alpha-AlF3, Rh-on-Al substitution (Rh_Al) by r2SCAN (remark: this charge state isn't settled) → shortest Rh–F bond length, q = -1 2.02 Å, Rh off-site displacement, q = -1 0.00 Å, shortest Rh–F bond length, q = -2 2.23 Å, Rh off-site displacement, q = -2 0.00 Å